First-principles data

With r2SCAN+SOC, we obtain for V5Ga3 [I-4m2] a density of states N(E) averaged over approximately E_F ± 0.2 eV of 0.575 states/eV per atom.
Calculations on IrNi(001) surface [I4_1/amd] (9.3 Å thick layer) with LDA yield a density of states N(E) averaged over approximately E_F ± 0.2 eV of 1.601 states/eV per atom.